Computed values

At the r²SCAN+rVV10 level, melt-quenched amorphous Al-O-N (N/(N+O) = 0.47) (remark: a learned potential made the glass) shows a specific mass of 3.11 g/cm³.

According to a learned potential, melt-quenched amorphous Si-Al-Ta-O-N (cation ratio Si:Al:Ta = 56:25:19, N/(N+O) = 0.29) has a specific mass of 3.786 g/cm³, an atomic density of 74.387 atoms/nm³ and an average cation coordination number of 4.250.

At the r²SCAN+rVV10 level, amorphous As16Se78Te6 (remark: a learned potential made the glass) shows a specific mass of 4.42 g/cm³.

At the r²SCAN+rVV10 level, melt-quenched amorphous Ga-doped In₂O₃ (22 cation % Ga) (remark: a learned potential made the glass) shows a specific mass of 6.58 g/cm³.

At the r²SCAN+rVV10 level, melt-quenched amorphous Nb₀.₃₅La₀.₃₄Zr₀.₃₁Ox (remark: a learned potential made the glass) shows a specific mass of 5.51 g/cm³.

According to a learned potential, melt-quenched amorphous SiYOx (Si:Y = 76:24) has a specific mass of 2.868 g/cm³, an atomic density of 68.381 atoms/nm³ and an average cation coordination number of 4.522.

At the r²SCAN+rVV10 level, melt-quenched amorphous Ge–Te–Se (20 at.% Ge, 38 at.% Te and 42 at.% Se) (remark: a learned potential made the glass) shows a specific mass of 4.88 g/cm³.

According to r²SCAN+rVV10, melt-quenched amorphous Si-Al-La-O-N (cation ratio Si:Al:La = 51:34:15, N/(N+O) = 0.39) (remark: a learned potential made the glass) has a gravimetric density of 3.628 g/cm³, a Young's modulus E of 135.123 GPa, an average cation coordination number of 4.611, an average bond length of 1.957 angstrom and a per-atom formation energy of -2.381 eV per atom.